C3H6IN3S2 (C2/c, No. 15) by r²SCAN + spin-orbit coupling -> valence spin splitting 0.00 meV, valence spin splitting coefficient α 0.00 eV Å, conduction spin splitting 0.00 meV, conduction spin splitting coefficient α 0.00 eV Å
Na3LaU2N6 (C2/m, No. 12) by r²SCAN + spin-orbit coupling -> valence spin splitting 0.00 meV, valence spin splitting coefficient α 0.00 eV Å, conduction spin splitting 0.00 meV, conduction spin splitting coefficient α 0.00 eV Å
HfH2Po (R3m) by r²SCAN + spin-orbit coupling -> valence spin splitting 410 meV, conduction spin splitting 160 meV
C6H12N2O8S3Zn (P21, No. 4) by r²SCAN + spin-orbit coupling -> valence spin splitting 2 meV, conduction spin splitting 2 meV